Computed values

r²SCAN+rVV10 with HSE06 band edges predicts that Pm-3m VRh3(110) on Pnma LaGaO3(001) (remark: this method failed a lab check: a barrier's change between two metals on one substrate) has an electron barrier of 2.37 eV and a hole barrier of 3.14 eV.